otherwise H-passivated (110) surface of Si, band of the Si-H stretch of SiH bonded to three Si (one mode per cell) at the reacting site before the step SiH2Cl2(g) → SiHCl2* + H* (at two bonded surface atoms (bare Ge and bare Ge)), 1.3 nm² cell by GGA-PBEsol -> harmonic wavenumber 2075 cm-1